{"formula": "GaNaSSe", "sg": "#9", "xc": "r²SCAN+rVV10", "valence-band hole effective mass at an angle of 5° to the reciprocal axis c* [mₑ]": 0.43, "mh* along b [mₑ]": 0.98, "hole eff. mass (5° from a) [mₑ]": 1.4}
{"formula": "Al₈Cu₄Mg", "sg": "#139", "xc": "r2SCAN", "Cu-3d N(EF) per eV per Cu atom": 0.068, "Al-3p N(EF) per eV per Al atom": 0.18}
{"formula": "Ag₃Co₄O₁₂Sr", "sg": "#204", "xc": "r2SCAN", "TC [K]": 419, "mean-field ordering temperature [K]": 539, "Weiss constant θ [K]": 539, "magnon bandwidth [meV]": 306}
{"formula": "InNiSc₃", "sg": "#194", "xc": "r2SCAN", "NN Ni–Ni separation [angstrom]": 2.48, "nearest-neighbour Sc–Ni distance [angstrom]": 2.53, "nearest-neighbour Sc–In distance [angstrom]": 3.10}
{"formula": "Na2CdTe2", "sg": "Ibam", "xc": "HSE06", "theoretical VBM–CBM gap [eV]": 2.23}
{"formula": "Ac₂As₂N₂U", "sg": "#12", "xc": "r2SCAN", "N 2p orbital occupancy per atom": 3.6, "VBM-referenced center of mass of the occupied N 2p partial DOS [eV]": -3.04}
{"formula": "Br₇InMg₂Rb₂", "sg": "#139", "xc": "r²SCAN+rVV10 shifted to the HSE06 gap", "refractive index extrapolated to infinite wavelength": 1.85, "clamped-ion dielectric permittivity ε(∞)": 3.44, "n(589 nm)": 1.90, "birefringence in the long-wavelength limit": 0.003, "double refraction for 589 nm light": 0.005, "Vd": 24}
{"formula": "FeLaNi₂", "sg": "#166", "xc": "r2SCAN", "reflectance at 450 nm [%]": 54, "reflectance at 550 nm [%]": 58, "reflectance at 633 nm [%]": 54, "reflectance at 650 nm [%]": 55}
{"formula": "FeGaGe", "sg": "#70", "xc": "r2SCAN", "Fe 3d orbital occupancy per atom": 6.9, "centre of gravity of the occupied Fe 3d states with respect to the Fermi energy [eV]": -2.68, "Ga 4s orbital occupancy per atom": 1.2, "centre of gravity of the occupied Ga 4s states with respect to the Fermi energy [eV]": -6.37, "Ga 4p orbital occupancy per atom": 2.1, "centre of gravity of the occupied Ga 4p states with respect to the Fermi energy [eV]": -4.48}
{"formula": "Au₄MgY", "sg": "#12", "xc": "r2SCAN", "shear modulus G [GPa]": 32.7, "Young's modulus [GPa]": 88.7, "negative ratio of transverse to axial strain": 0.36, "density ρ [g/cm³]": 12.9, "modulus of hydrostatic compression [GPa]": 100, "elastic anisotropy index Aᵁ": 1.1}
{"formula": "Rb2CeBiSe4", "sg": "P2/m", "xc": "r²SCAN+rVV10", "principal EFG component Vzz at the Bi site [×10²¹ V/m²]": 4.69, "EFG asymmetry parameter η at the Bi site": 0.81, "absolute value of the nuclear quadrupole coupling constant of bismuth [MHz]": 47.8, "highest NQR transition frequency for Bi [MHz]": 7.53}
{"formula": "Zr2(PO4)2(SO4)", "sg": "Pc", "xc": "r²SCAN shifted to the HSE06 gap", "refractive index extrapolated to infinite wavelength": 1.66, "clamped-ion dielectric permittivity ε(∞)": 2.75, "n(589 nm)": 1.68, "birefringence in the long-wavelength limit": 0.004, "double refraction for 589 nm light": 0.005, "Vd": 46}
{"formula": "GaLa₂O₆Sc", "sg": "#14", "xc": "r2SCAN", "E(VB) − E(VB−1) [eV]": 0.07}
{"formula": "Cs₂Sc₂Te₆Zr", "sg": "#12", "xc": "r²SCAN+rVV10", "Te 5p orbital occupancy per atom": 4.7, "VBM-referenced center of mass of the occupied Te 5p partial DOS [eV]": -2.30}
{"formula": "CaFeO₆Te", "sg": "#163", "xc": "r²SCAN+U", "conduction-band density-of-states effective mass [mₑ]": 1.5, "effective conduction band density of states (300 K) [per cm³]": 4.6e+19, "energy of the next same-spin conduction band above the lowest conduction band [eV]": 0.00, "energy distance to the bottom of the conduction band of opposite spin [eV]": 1.26, "hole mass [mₑ]": 4.5, "mdh* [mₑ]": 3.0}
{"formula": "Al₂GeLaPd", "sg": "#107", "xc": "r2SCAN", "absolute value of the nuclear quadrupole coupling constant of palladium [MHz]": 25.6, "highest NQR transition frequency for Pd [MHz]": 7.69, "principal EFG component Vzz at the Al site [×10²¹ V/m²]": 2.85, "EFG asymmetry parameter η at the Al site": 0.43, "absolute value of the nuclear quadrupole coupling constant of aluminum [MHz]": 10.1, "highest NQR transition frequency for Al [MHz]": 2.93}